Computed values

Q: What does PBEsol give for the zirconium zinc silicide Zr<sub>2</sub>Zn<sub>3</sub>Si (Pmm2)?
A: The density of states within about 0.2 eV of the Fermi energy is 0.424 states/eV per atom.